Q: What does WC give for Mg<sub>2</sub>SSe (P4/mmm, No. 123) (remark: doubtful: it includes the strain energy of another functional's geometry)?
A: The enthalpy of mixing ΔH<sub>mix</sub> from the Fm-3m end members MgSe and MgS is 21.54 meV/atom.